First-principles data

With PBEsol on HSE06 geometries, we obtain for titanium incorporated on the magnesium sublattice (Ti_Mg) in MgO (magnesium oxide) (Fm-3m) (charge +1, spin 1/2, about D4h symmetry, nucleus: Mg with 6 O at 2.08 to 2.13 Å, 3.0 Å from the atom with the most spin, mean of 4 alike) (remark: the isotropic part lacks core polarization) an A_iso(²⁵Mg) of -1.10 MHz and an anisotropic ²⁵Mg hyperfine coupling constant b (A∥ = a + 2b) of -0.18 MHz.